Simulation summary

[sX-LDA] tetragonal MgTi₂Zr (P4mm, #99): calculated band gap = 0.0 eV
[r2SCAN] orthorhombic Pb₃GeS₃Se (Pmmm, #47): volume per atom = 26 Å3/atom